First-principles data

In2 Ru1 (#123) | PET-MAD-S 1.6 (machine-learned potential) | cell volume per atom 21.3 Å³/atom
Cr3 Fe5 (#65) | MEAM (force field) | min. optical phonon freq. at Γ (imag. as negative) 70.31 cm-1
Ba2 Hf1 O6 Zr1 (#123) | SCAN | cell volume per atom 14.6 Å³/atom
Nb1 W2 (#227) | SCAN | cell volume per atom 17.1 Å³/atom